HSE predicts that Br9C2La5 [Pnma, #62] has a theoretical lowest direct bandgap of 2.52 eV and a theoretical fundamental gap including spin–orbit effects of 2.48 eV. r2SCAN+rVV10 gives antiperovskite Nd3SnN [Pm-3m] a K_0 of 88 GPa. r2SCAN+rVV10 predicts that Ba2RuAgN [P4/mmm] has a luminous transmittance T_lum for a 10 nm thin film of 39 %, a width of the photon-energy range with hyperbolic dispersion of 0.21 eV and an interband ε_2 averaged over 800–2500 nm of 14. r²SCAN gives Ag4Sb2Sr [R-3m, #166] a magnitude of the Sb quadrupole coupling constant of 25.9 MHz and a highest Sb NQR frequency of 7.78 MHz. r2SCAN+rVV10 predicts that C3H13Cl2N3OPt [P-1, #2] has an electron DOS effective mass of 4.6 m₀, an effective density of states at the conduction band edge at 300 K of 2.4e+20 cm⁻³, an energy separation to the next conduction band of 0.00 eV, a hole eff. mass of 1.2 m₀, a hole density-of-states effective mass of 5.7 m₀ and an effective density of states at the valence band edge at 300 K of 3.4e+20 cm⁻³. r2SCAN+U+rVV10 gives Br6CeMn [P-31m, #162] a G-modulus of 5.7 GPa, a modulus of elasticity in tension of 14.9 GPa, a Poisson's ratio ν of 0.31, a crystallographic density D_x of 4.27 g/cm^3, a bulk modulus of 11.7 GPa and a universal anisotropy of 7.0. r²SCAN predicts that B6Ba2MgO12 [R-3, #148] has an EFG tensor eigenvalue V_zz for Ba of 7.06 ×10²¹ V/m², a Ba quadrupolar asymmetry parameter η_Q of 0.00, a magnitude of the Ba quadrupole coupling constant of 40.3 MHz, a highest Ba NQR frequency of 20.1 MHz, an EFG tensor eigenvalue V_zz for Mg of -0.62 ×10²¹ V/m² and a Mg quadrupolar asymmetry parameter η_Q of 0.00. r²SCAN predicts that Au3Pd2Ti2 [C2/m, #12] has a magnitude of the Pd quadrupole coupling constant of 31.4 MHz and a highest Pd NQR frequency of 9.20 MHz. r2SCAN+U predicts that Ac2IrMnO8 [P-1, #2] has a magnetic moment per atom of 0.00 Bohr magnetons per atom. r²SCAN predicts that CeAuGe [P63/mmc] has a product of resistivity and electron mean free path along the least favourable axis of 143 ×10⁻¹⁶ Ω m² and a spin polarization of the current of -34 %. r2SCAN+rVV10 gives FrTe2Tl [I4/mcm, #140] a ΔE_f of -0.65 eV atom⁻¹. r²SCAN predicts that BaGa4O7 [Pmn21, #31] has a CBM effective mass of 0.36 m₀. r2SCAN+U predicts that LaMn2AmO6 [Pmc21] has a mean atomic volume of 12.2 Å³/atom. r2SCAN+rVV10 predicts that Na2Mg(SO3)2·2H2O [P-1, #2] has a ΔE_f of -1.66 eV atom⁻¹. r2SCAN+rVV10 predicts that Tl2MnNpTe4 [P2/m] has a ΔE_f of -0.68 eV atom⁻¹. r²SCAN predicts that ScNb2Mn3 [P4/mmm] has an elastic tensor component C11 of 128 GPa, an elastic tensor component C12 of 48.0 GPa, an elastic tensor component C13 of 66.0 GPa, an elastic tensor component C33 of 174 GPa, an elastic tensor component C44 of 39.0 GPa and an elastic tensor component C66 of 51.1 GPa.